Simulation summary

Measurements on Ag2BaSnS4 (orthorhombic, I222) find a density of 5.022 g/cm³ (X-ray density).
Q: What does HSE06 hybrid DFT give for Ag2BaSnS4 in I-42m?
A: The computed minimum direct energy gap is 2.37 eV and the calculated density is 4.91 g cm⁻³.

Q: What does HSE06 hybrid DFT give for lithium aluminate (LiAlO2) in P63mc?
A: The computed minimum direct energy gap is 8.35 eV.